Computed values

Re segregant at the Σ3 (111)[11̄0] STGB in bcc Mo (one solute atom per 0.69 nm²) was studied in r2SCAN meta-GGA (remark: only its sign was checked against measurements), where its Rice-Wang change in the work of separation per solute atom (negative if embrittling) (solute at its most stable site on either fracture surface) equals 0.21 eV and its change in the work of separation per area (solute at its most stable site on either fracture surface) equals 0.05 J/m². Within RPBE, cobalt at the Σ13 (431)[1̄11] symmetric tilt boundary of face-centered cubic Cu (one solute atom per 0.98 nm²) (remark: only its sign in r2SCAN was checked against measurements) is found to have a Rice-Wang change in the work of separation per solute atom (negative if embrittling) (solute left where the cleavage finds it) of 0.26 eV.